Calculated properties

ordered Sc0.5Ga0.5N (space group Imma) by PBE0 -> calculated band gap 1.94 eV